When the 11 O atoms (those within 4 Å of the defect) at an O vacancy (charge +2; the missing O was bonded to 1 In, 1 Ga and 1 Zn; nearest metals Ga at 1.8 Å, Zn at 1.8 Å, In at 2.2 Å, Zn at 2.8 Å and Zn at 3.3 Å) in amorphous InGaZnO4 of low density (5.53 g/cm³) is calculated with r2SCAN (remark: not checked against measurements; a learned potential made the glass; without the cell's charged background, about 0.2 eV higher per unit of positive charge), the mean initial-state ΔE_B(O 1s) relative to the same atoms with no defect is 0.01 eV.